Computed values

AlCo₂Mn (Fm3̄m, #225), (001) in-plane biaxial strain of +0.8%
functional: LDA
computed band gap: 0.00 eV

Ta₂VTiO₈ (Imm2, #44)
functional: BEEF-vdW
computed band gap: 0.00 eV

HgBa₄ (I4/m, #87)
functional: r2SCAN+SOC
computed band gap: 0.00 eV

PdNiIr₄La₄ (C2/m, #12)
functional: HSE06
computed band gap: 0.00 eV

ordered FrNaTe₀.₇₅Se₀.₂₅ (I4mm, #107), +1% strain applied along the [110] axis
functional: r²SCAN
computed band gap: 2.15 eV

HfGa₂MgO₆ (R3, #146), +2.4% strain applied along the [112̄0] axis
functional: LDA
computed band gap: 3.55 eV

Al₃InSc₂N₆ (P3̄m1, #164), (0001) in-plane biaxial strain of +1.6%
functional: GAM
computed band gap: 1.12 eV

ordered AlTlS₀.₅Se₁.₅ (P3m1, #156), (0001) in-plane biaxial strain of -3%
functional: HISS
computed band gap: 0.41 eV

ordered Cs₀.₅Rb₁.₅PdTe₂ (C2, #5)
functional: vdW-DF-C09
computed band gap: 0.55 eV

Pd5AgS (P4/mmm), on the lattice of Pd5AgSe
functional: HSE06
computed band gap: 0.00 eV

B20 cobalt monosilicide, +3% strain applied along the [111] axis
functional: PBEsol
computed band gap: 0.00 eV

HfAuCu (P4/nmm), on the lattice of HfPdCu
functional: HSE06
computed band gap: 0.00 eV

dicesium hexachloroplutonate (Cs₂PuCl₆) (P3̄m1, #164), ε_biax = +2.4% in the (112̄0) plane, all other strains zero
functional: r²SCAN
computed band gap: 1.15 eV

In₄NP₂As (P3m1, #156), lattice parameters set to In₄NP₂Sb values
functional: HSE06
computed band gap: 0.00 eV

ordered Mg₀.₄Cd₀.₆S (R3m, #160), at 2 GPa
functional: HSE06
computed band gap: 2.80 eV

GaIn₂As₃ (Imm2, #44)
functional: HSE06
computed band gap: 0.56 eV

AlNa₂I₃ (Immm, #71)
functional: HSE06
computed band gap: 2.45 eV

CdB₂PbO₆ (R3̄, #148), (101̄0) in-plane biaxial strain of +2.4%
functional: GAM
computed band gap: 1.26 eV

AgSrP (P6₃/mmc, #194)
functional: HSEsol
computed band gap: 0.84 eV

RbLiZnS2 (C2/c), +3% biaxial strain in the (100) plane
functional: r²SCAN
computed band gap: 3.10 eV

indium(I) sulfide (In₂S) (R3̄m, #166)
functional: HSE06
computed band gap: 0.00 eV

CaHe₂TiF₆ (Fm3̄m, #225)
functional: DD-RSH-CAM
computed band gap: 12.03 eV

SrBr3 (P-1)
functional: PBEsol
computed band gap: 1.94 eV

Mg2Al2S3Te2 (P-3m1)
functional: optB86b-vdW
computed band gap: 2.10 eV

InLiF₄ (Cmmm, #65)
functional: HSE06
computed band gap: 6.55 eV

YSeI (Pmmn, #59), (001) in-plane biaxial strain of -1%
functional: HLE16
computed band gap: 2.87 eV

cadmium sulfide (CdS) (P4₂/mnm, #136)
functional: GAM
computed band gap: 1.44 eV
measured: CdS (phase not stated): band gap = 2.4 eV (direct, bulk)

thorium silicate (ThSiO₄) (I4₁/amd, #141)
functional: DD-PBE0
computed band gap: 7.89 eV

AuCu4Sb (F-43m)
functional: HSE06
computed band gap: 0.00 eV

WV₂Ta₃ (Cmmm, #65), lattice parameters set to Ta₃Nb₂W values
functional: PBEsol+DMFT
computed band gap: 0.00 eV

Sn₂F₃I (Cmcm, #63)
functional: r2SCAN+SOC
computed band gap: 2.69 eV

Zn₄AsPN₆ (Cm, #8)
functional: MVS
computed band gap: 2.83 eV